Task: estimate the r2SCAN+U result for Np3 O12 Rb2 Ru1 in P1̄.
Answer: volume 17.5 Å³/atom

Q: What does r2SCAN+rVV10 give for C₁₀H₂₂Cl₄N₂Pt in P2₁/c?
A: The volume is 9.2 Å³/atom.

Q: What does r2SCAN+rVV10 give for LaAt2Br in Cmcm?
A: The volume is 39.3 Å³/atom.

Task: estimate the r2SCAN result for Al6 Cu5 Ir1 in Immm.
Answer: volume 13.0 Å³/atom

Q: What does r2SCAN+U give for Fe3O2(O2)3 in R-3m?
A: The volume is 10.8 Å³/atom.

Q: What does r2SCAN give for As2 Fe1 Hf2 in P6₃/mmc?
A: The volume is 17.1 Å³/atom.

Task: estimate the r2SCAN result for Na3 Pu1 Sc2 Se6 in C2/m.
Answer: volume 24.3 Å³/atom

Task: estimate the r2SCAN result for Bi1 Pt3 Sn2 in Cmcm.
Answer: volume 21.2 Å³/atom